First-principles data

* W(NtBu)2(NMe2)2 adsorbed on Si(100)-(2×1), with one F on each dimer atom, coverage 0.42 per nm², intact: RPBE-D3//r²SCAN+rVV10 (remark: not checked against measurements; at best metastable, as a reacted form is lower in r2SCAN+rVV10) adsorption energy (negative if bound) -0.65 eV
* H2 on the (321) surface of molybdenum precovered with 1.8 C6H6 species per nm², surface cell area 1.67 nm²: optB88-vdW//rev-vdW-DF2 (remark: the same calculation in rev-vdW-DF2 missed its lab check on clean surfaces; it may split as it lands) adsorption energy E_ads (negative = bound) -0.27 eV
* CH4 on Si-terminated NbSi2(10-12) with 15.6 preadsorbed Si atoms per nm², surface cell area 1.53 nm²: optB88-vdW//rev-vdW-DF2 (remark: the same calculation in rev-vdW-DF2 missed its lab check on clean surfaces; an adsorbed state may be short-lived; the layer has a lower arrangement that the search missed; the layer is metastable) adsorption energy E_ads (negative = bound) -0.28 eV, shift in adsorption energy vs. the clean surface (positive if weaker) -0.10 eV
* Al(N(CH3)2)2I adsorbed on Al/Cu-terminated θ-CuAl2(101): rev-vdW-DF2 (remark: this method missed its lab check) adsorption energy E_ads (negative = bound) -2.51 eV, energy of formation from Al(s), CH4(g), NH3(g), HI(g) and H2(g) -0.22 eV
* RuCp2 adsorbed on bare WC(0001), ending in W, molecular adsorbate, areal density 1.14 nm⁻²: r²SCAN+rVV10 (remark: this method missed its lab check; partly dissociated, with a bond stretched by over 18%) adsorption energy (negative if bound) -3.49 eV
* Ru(acac)2(CO)2 adsorbed on Ru/Si-terminated CsCl-type RuSi(110), acac: acetylacetonate: RPBE//rev-vdW-DF2 (remark: the same calculation in rev-vdW-DF2 missed its lab check) adsorption energy E_ads (negative = bound) 1.85 eV
* O2 adsorbed on the bare (10-10) facet of Ru, molecular adsorbate, areal density 1.09 nm⁻²: vdW-DF2 (remark: the same calculation in r2SCAN+rVV10 missed its lab check; at best metastable, as a reacted form is lower in r2SCAN+rVV10) adsorption energy (negative if bound) -1.81 eV
* OH* on rutile GeO2(110) fluorinated with 5.6 on-top and 5.6 bridging F per nm², molecular adsorbate, areal density 0.93 nm⁻²: HSE06-D3//r²SCAN+rVV10 (remark: not checked against measurements; depends on the slab's thickness) adsorption energy (negative if bound) -0.26 eV
* AsH3 adsorbate on a clean wurtzite ZnO(10-10) slab, molecular adsorbate, areal density 0.75 nm⁻²: ωB97M-V//r²SCAN+rVV10 (remark: not checked against measurements) adsorption energy (negative if bound) -0.84 eV
* iPrOH adsorbed on hydroxylated monoclinic HfO2(001), with 7.6 bridging OH per nm², molecular adsorbate, areal density 0.95 nm⁻²: ωB97M-V//r²SCAN+rVV10 (remark: not checked against measurements) adsorption energy (negative if bound) -1.30 eV
* hexafluoroacetylacetone (enol) adsorbed on bare β-Si3N4(0001), molecular adsorbate, areal density 0.67 nm⁻²: ωB97M-V//r²SCAN+rVV10 (remark: not checked against measurements; the surface is metastable, as it has a lower form; at best metastable, as a reacted form is lower in r2SCAN+rVV10) adsorption energy (negative if bound) -6.35 eV
* N2O* on rutile SnO2(110) fluorinated with 4.7 on-top and 4.7 bridging F per nm², molecular adsorbate, areal density 0.78 nm⁻²: ωB97M-V//r²SCAN+rVV10 (remark: not checked against measurements; depends on the slab's thickness) adsorption energy (negative if bound) -0.28 eV
* CpZr(NMe₂)₃ on bare W(110), molecular adsorbate, areal density 0.88 nm⁻²: vdW-DF2 (remark: the same calculation in r2SCAN+rVV10 missed its lab check; partly dissociated, with a bond stretched by over 18%) adsorption energy (negative if bound) -0.83 eV
* NH2 adsorbed on GaN(10-10), with one F on each top Ga and one H on each top N, coverage 1.01 per nm², intact: rev-vdW-DF2//r²SCAN+rVV10 (remark: not checked against measurements) adsorption energy (negative if bound) -0.55 eV
* Al-terminated Al3Ta(110) with 6.5 I per nm² preadsorbed plus a further adsorbed I atom, surface cell area 1.4 nm²: r²SCAN+rVV10//rev-vdW-DF2 (remark: the same calculation in rev-vdW-DF2 missed its lab check on clean surfaces; the layer rearranges into a higher form than its reference, and a lower one may exist; an adsorbed state may be short-lived; the layer has a lower arrangement that the search missed) adsorption energy E_ads (negative = bound) -1.54 eV, shift in adsorption energy vs. the clean surface (positive if weaker) 1.37 eV
* H2O adsorbed on Si-terminated IrSi(011) (b < a < c) precovered with 15.3 Si nm⁻², surface cell area 1.57 nm²: rev-vdW-DF2 (remark: this method missed its lab check on clean surfaces; the surface itself rearranges; the layer is metastable) adsorption energy E_ads (negative = bound) -0.41 eV, shift in adsorption energy vs. the clean surface (positive if weaker) 0.32 eV
* HCOOH adsorbate on Ir(111) precovered with ethylcyclopentadienyl at an areal density of 1.2 nm⁻², surface cell area 1.61 nm²: rev-vdW-DF2 (remark: this method missed its lab check on clean surfaces) adsorption energy E_ads (negative = bound) -0.64 eV
* C2H5OH adsorbed on clean ZrN(100), molecular adsorbate, areal density 0.73 nm⁻²: r²SCAN+rVV10 (remark: this method missed its lab check) adsorption energy (negative if bound) -1.01 eV
* adsorbed CH3C(CH2)CH3 on Al-terminated Ni2Al3(10-11): RPBE//rev-vdW-DF2 (remark: the same calculation in rev-vdW-DF2 missed its lab check) adsorption energy E_ads (negative = bound) -0.64 eV, formation energy relative to CH4(g) and H2(g) 3.03 eV
* RuCp2 adsorbed on AlN(10-10), with one OH on each top Al and one H on each top N, molecular adsorbate, areal density 1.08 nm⁻²: ωB97M-V//r²SCAN+rVV10 (remark: not checked against measurements; the surface is metastable, as it has a lower form) adsorption energy (negative if bound) -0.65 eV
* SiH2Cl2 adsorbed on Cu(100) with 0.5 ML Cl in fourfold hollow sites, c(2×2), molecular adsorbate, areal density 0.99 nm⁻²: rev-vdW-DF2 (remark: not checked against measurements) adsorption energy (negative if bound) -0.29 eV
* EtOH adsorbed on α-cristobalite SiO2(101) with 4.9 Cl per nm², molecular adsorbate, areal density 0.61 nm⁻²: rev-vdW-DF2//r²SCAN+rVV10 (remark: not checked against measurements) adsorption energy (negative if bound) -0.37 eV
* HCHO on the (111) surface of rhodium precovered with 3.0 PF3 species per nm², surface cell area 1.01 nm²: rev-vdW-DF2 (remark: this method missed its lab check on clean surfaces) adsorption energy E_ads (negative = bound) -1.15 eV, shift in adsorption energy vs. the clean surface (positive if weaker) -0.02 eV
* atomic Cl on the (110) facet of RhAl terminated by both Al and Rh, precovered with 4.9 AlCl per square nanometre, surface cell area 1.01 nm²: RPBE//rev-vdW-DF2 (remark: the same calculation in rev-vdW-DF2 missed its lab check on clean surfaces; an adsorbed state may be short-lived) adsorption energy E_ads (negative = bound) -2.61 eV, shift in adsorption energy vs. the clean surface (positive if weaker) 0.39 eV